Calculated properties

The Sn_Si–Al_Si center in α-quartz SiO2 [P3221] (charge 0, spin 1/2, about C1 symmetry, nucleus: O with 1 Si at 1.61 Å and 1 Al at 1.71 Å, 2.52 Å from the atom with the most spin) was studied in PBEsol on HSE06 geometries (remark: HSE06, which gave the structure, may spread the hole too far), where its isotropic ¹⁷O hyperfine constant A_iso equals -13.1 MHz, its anisotropic ¹⁷O hyperfine coupling constant b (A∥ = a + 2b) equals -35.6 MHz, its electric quadrupole interaction constant eQV_zz/h of O-17 equals 3.46 MHz and its integrated spin magnetization in the atom's Voronoi volume equals 0.228 electrons.
Within RPBE on r2SCAN geometries, Os diffusion by exchange with a vacancy in TaN [P-6m2] (on Ta's site, paired with a vacancy of Ta) (remark: not checked against measurements) is found to have a vacancy–solute binding energy, positive for attraction of 1.73 eV.